Calculated properties

[ωB97M-V/SMD//B3LYP-D4 with no outer waters] Zr(OH)2(H2O)6²⁺ (aq), dodecahedral, S = 0: Zr–OH Wiberg bond index (min) = 0.87, maximum zirconium–hydroxide bond order (Wiberg) = 0.89, lowest Zr–O(H2O) WBI = 0.27, greatest Zr–Ow Wiberg index among the water ligands = 0.33
[HSE06-D3//r²SCAN+rVV10] bis(1-dimethylamino-2-methyl-2-propoxo)tin adsorbed on hydroxylated α-Al2O3(0001), with 15.3 bridging OH per nm², intact molecule, surface coverage 0.73 nm^-2 (remark: not checked against measurements; partly dissociated, with a bond stretched by over 18%): energy of adsorption, negative when adsorption is favorable = -1.65 eV
[rev-vdW-DF2] reaction cymene* + O* → cyclo[C(C(CH3)2)CHCHC(CH3)CHCH]* + OH* on Ru(10-11), cymene: p-cymene (remark: the barrier may be too low, as DFT didn't follow the whole path): breaking C-H bond distance at the TS = 1.48 Å, forming H-O bond distance at the TS = 1.15 Å, absolute value of the transition-state imaginary frequency, frozen slab = 945 cm⁻¹, q_ads(TS), net Bader charge = -0.97 e, zero-point energy contribution to the forward activation barrier = -0.12 eV
[PBEsol] Mn-containing symmetric tilt CSL boundary Σ13 (320)[001] in fcc-Cu, with 1.45 solute atoms per square nanometre (remark: the same calculation in r2SCAN missed its lab check): impurity segregation energy at its preferred segregation site, relative to its preferred site in bulk copper (negative if bound) = -0.28 eV